Computed values

Task: estimate the r²SCAN result for the Be_{Mg} defect in ordered Mg0.125Zn0.875Se (F-43m, no. 216) (alloy with an ordered atomic arrangement).
Answer: distance from the Be atom to its nearest neighbour, Se (charge 0) 2.28 Å and displacement of the Be atom from the lattice site (charge 0) 0.00 Å